DFT results

3C-SiC (No. 216), complex formed by aluminum incorporated on the silicon sublattice and a carbon vacancy, 3C polytype, charge 0, spin 1/2, about Cs symmetry, nucleus: Si with 3 C at 1.86 to 1.91 Å, 3.22 Å from the atom with the most spin, mean of 2 alike by HSE06 (remark: the isotropic part lacks core polarization) -> isotropic ²⁹Si hyperfine coupling a -86.5 MHz, axial ²⁹Si hyperfine coupling b (A∥ = a + 2b) -10.3 MHz
c-Si, complex formed by a substitutional tin dopant and the cobalt interstitial, charge +1, spin 1, about C2v symmetry, nucleus: Si with 4 Si at 2.35 to 2.39 Å and 1 Co at 2.76 Å, 2.76 Å from the atom with the most spin, mean of 4 alike by PBEsol on HSE06 geometries (remark: the isotropic part lacks core polarization) -> isotropic ²⁹Si hyperfine coupling a -6.87 MHz, axial ²⁹Si hyperfine coupling b (A∥ = a + 2b) -1.94 MHz